rhombohedral SnPb3S3Se (R3m)
functional: r2SCAN meta-GGA
lowest optical phonon at the zone centre (negative if imaginary): -40.09 cm⁻¹

tetragonal Ti3Se2 (I4/mmm), at the lattice parameters of Hf3Se2
functional: r2SCAN+rVV10
lowest optical phonon at the zone centre (negative if imaginary): 68.38 cm⁻¹

cubic AgInC4N4 (P-43m), 3 GPa
functional: r2SCAN meta-GGA
lowest optical phonon at the zone centre (negative if imaginary): -77.73 cm⁻¹
mean electronic relative permittivity: 2.309
long-wavelength refractive index (mean over directions): 1.520
birefringence (extraordinary less ordinary index): 0.000

cubic PtPdSi (F-43m)
functional: HSEsol
lowest optical phonon at the zone centre (negative if imaginary): 186.4 cm⁻¹

Hg3S2Se (Pmn21)
functional: r2SCAN meta-GGA
lowest optical phonon at the zone centre (negative if imaginary): 15.08 cm⁻¹

1T-platinum diselenide (P-3m1), [11-20] axis strained uniaxially by +0.5%
functional: DFT-LDA
remark: doubtful: it relaxed to a cell whose proportions differ from the given one's by over 8%
lowest optical phonon at the zone centre (negative if imaginary): 162.5 cm⁻¹

rhombohedral NaInS2 (R3m)
functional: DFT (PBEsol)
lowest optical phonon at the zone centre (negative if imaginary): 106.1 cm⁻¹
mean electronic relative permittivity: 6.000
long-wavelength refractive index (mean over directions): 2.450

NaCl-type scandium monosulfide, [110] axis strained uniaxially by +2.4%
functional: HSEsol
lowest optical phonon at the zone centre (negative if imaginary): 331.9 cm⁻¹